{"compound": "Cu2GdLaO2Te2", "space_group": "P4mm, tetragonal", "method": "DFT-r2SCAN", "quadrupole coupling size (Gd) [MHz]": 588, "highest NQR line (Gd) [MHz]": 294, "field gradient Vzz (Cu) [×10²¹ V/m²]": 0.60, "field gradient's asymmetry (Cu)": 0.98, "quadrupole coupling size (Cu) [MHz]": 3.20, "highest NQR line (Cu) [MHz]": 1.84}
{"compound": "AgC5O3NH4S", "space_group": "C2", "method": "r²SCAN+rVV10", "quadrupole coupling size (S) [MHz]": 1.36, "highest NQR line (S) [MHz]": 0.702}
{"compound": "Ag3TeS3Br", "space_group": "R3m, rhombohedral", "method": "r²SCAN+rVV10", "quadrupole coupling size (S) [MHz]": 30.8, "highest NQR line (S) [MHz]": 16.1, "field gradient Vzz (Br) [×10²¹ V/m²]": -13.1, "field gradient's asymmetry (Br)": 0.00, "quadrupole coupling size (Br) [MHz]": 97.5, "highest NQR line (Br) [MHz]": 48.7}
{"compound": "ZnAuHf", "space_group": "P-62m, hexagonal", "method": "DFT-r2SCAN", "quadrupole coupling size (Zn) [MHz]": 6.56, "highest NQR line (Zn) [MHz]": 1.75}
{"compound": "Ga4Au3CuCa2", "space_group": "P-4m2, tetragonal", "method": "DFT-r2SCAN", "quadrupole coupling size (Cu) [MHz]": 5.52, "highest NQR line (Cu) [MHz]": 2.76}
{"compound": "Pd2CuAu3In3", "space_group": "P-62m", "method": "DFT-r2SCAN", "quadrupole coupling size (In) [MHz]": 128, "highest NQR line (In) [MHz]": 20.7}
{"compound": "Bi4ZnMgCa2", "space_group": "I-4m2, tetragonal", "method": "r²SCAN+rVV10", "quadrupole coupling size (Mg) [MHz]": 1.58, "highest NQR line (Mg) [MHz]": 0.473, "field gradient Vzz (Zn) [×10²¹ V/m²]": 0.11, "field gradient's asymmetry (Zn)": 0.00, "quadrupole coupling size (Zn) [MHz]": 0.327, "highest NQR line (Zn) [MHz]": 0.098}
{"compound": "W2CuBiO8", "space_group": "P-1, triclinic", "method": "DFT-r2SCAN", "quadrupole coupling size (Cu) [MHz]": 43.2, "highest NQR line (Cu) [MHz]": 22.4, "field gradient Vzz (W) [×10²¹ V/m²]": 20.9, "field gradient's asymmetry (W)": 0.77}
{"compound": "ordered Mg0.25Zn0.75S", "space_group": "I-42m, tetragonal", "method": "DFT-r2SCAN", "quadrupole coupling size (S) [MHz]": 6.99, "highest NQR line (S) [MHz]": 3.50}
{"compound": "Hf(SO4)2·4H2O", "space_group": "Fddd", "method": "r²SCAN+rVV10", "quadrupole coupling size (S) [MHz]": 2.75, "highest NQR line (S) [MHz]": 1.41}
{"compound": "Ga3O3N", "space_group": "R-3m, rhombohedral", "method": "DFT-r2SCAN", "quadrupole coupling size (N) [MHz]": 1.33, "highest NQR line (N) [MHz]": 0.999}
{"compound": "CoMg14CuO16", "space_group": "Pmmm, orthorhombic", "method": "r²SCAN+U", "quadrupole coupling size (Co) [MHz]": 104, "highest NQR line (Co) [MHz]": 21.9}